Simulation summary

Ca2MgSnN in P4/mmm | LDA+SOC | theoretical band gap 0.00 eV
BaSe<sub>2</sub>S in P-42<sub>1</sub>m, No. 113, uniaxially strained by -3% along [100] | HISS (remark: without LO-TO splitting) | top optical phonon 419 cm⁻¹
MgLaNi<sub>2</sub>P<sub>2</sub> in P-3m1, No. 164, -1.5% (11-20) biaxial strain, out-of-plane dimension fixed | MS0 | density of states within about 0.2 eV of the Fermi level 0.416 states/eV per atom | energy relative to the unstrained cell 6.975 meV/atom | mean in-plane stress, positive in tension -4.721 GPa
MgZn<sub>2</sub>S<sub>2</sub>Se in P3m1, No. 156 | PBEsol | bulk modulus 66 GPa
Sr<sub>3</sub>Ca<sub>3</sub>Pt<sub>3</sub>AgAu<sub>2</sub> in C2, No. 5 | AM05 | energy of formation -0.62 eV per atom
ZrGeO4 in C2/m | r2SCAN | hole mass (harmonic mean over directions) 2.462 m_e
Ta2Rh in I4/mcm, on the lattice of Ta2Co | r2SCAN | density of states within about 0.2 eV of the Fermi level 0.565 states/eV per atom | Drude plasma energy (mean over directions) 3.537 eV | Drude plasma energy (in the basal plane) 3.418 eV | Drude plasma energy (along c) 3.766 eV | resistivity times mean free path, ρλ (mean over directions) 14.79 10⁻¹⁶ Ω m² | resistivity times mean free path, ρλ (in the basal plane) 15.61 10⁻¹⁶ Ω m²
LaHgSbO in P4/nmm, No. 129 | r2SCAN | energy of formation -1.76 eV per atom
CuIrNi<sub>2</sub>Al<sub>4</sub> in Pmm2, No. 25 | r2SCAN | volume 12.5 Å³ per atom
BSeCl in Amm2 | r²SCAN+D3(BJ) | lowest optical phonon at the zone centre (negative if imaginary) 67.17 cm⁻¹
In4GaAsBi4 in R3m | PBEsol | elastic constant C33 69.01 GPa | elastic constant C44 14.60 GPa | Poisson's ratio (Hill average) 0.323 | longitudinal speed of sound in a polycrystal 2.962 km/s | transverse speed of sound in a polycrystal 1.514 km/s | elastic Debye temperature 154.9 K
PtAg in P-3m1, No. 164 | PBEsol | density of states within about 0.2 eV of the Fermi level 0.693 states/eV per atom | mean Fermi velocity 5.261 10⁵ m/s | Drude plasma energy (mean over directions) 6.584 eV | Drude plasma energy (in the basal plane) 7.097 eV | Drude plasma energy (along c) 5.416 eV | resistivity times mean free path, ρλ (mean over directions) 8.547 10⁻¹⁶ Ω m²
AgCuZnGeTe<sub>4</sub> in I-4, No. 82, +1.5% (001) biaxial strain, out-of-plane dimension fixed | r²SCAN+SOC | theoretical band gap 0.00 eV
ordered Ba0.5Sr0.5HfO3 in R3, No. 146 | HSE06+BSE | refractive index at 589 nm with excitons 2.033
CuPd<sub>2</sub>Al<sub>4</sub> in Cmmm, No. 65 | PET-OMat-S (machine-learned potential) | energy of formation -0.56 eV per atom
La<sub>2</sub>O in P4/mmm, No. 123 | PBEsol | density of states within about 0.2 eV of the Fermi level 0.945 states/eV per atom | mean Fermi velocity 4.248 10⁵ m/s | Drude plasma energy (mean over directions) 5.676 eV | Drude plasma energy (in the basal plane) 5.620 eV | Drude plasma energy (along c) 5.786 eV | resistivity times mean free path, ρλ (mean over directions) 8.577 10⁻¹⁶ Ω m²